- amorphous InGaZnO4, O atom (neighbours Ga at 1.84 Å (which has 4 O), Zn at 1.93 Å (4 O), Zn at 2.05 Å (4 O); 2.95 Å from the defect) at an O vacancy (charge 0; the missing O was bonded to 1 Ga and 3 Zn; nearest metals Zn at 1.7 Å, Zn at 1.8 Å, Ga at 1.8 Å, Zn at 2.6 Å and In at 3.4 Å), 1 eV broadening, energy scale calibrated to ZnO's measured peak: r²SCAN with a full core hole (remark: such values missed their lab check; a learned potential made the glass) O K-edge XANES onset energy at σ = 0.25 Mb 532.30 eV, center of mass of the O K-edge XAS spectrum between 528 and 548 eV 538.32 eV, O K-edge NEXAFS peak position (1st of 4) 534.5 eV, energy of the 2nd of 4 peaks in the O K-edge XANES 536.4 eV, position of the 3rd of 4 oxygen K-edge X-ray absorption peaks 538.3 eV, 4th peak energy in O K-XANES (of 4 peaks) 543.9 eV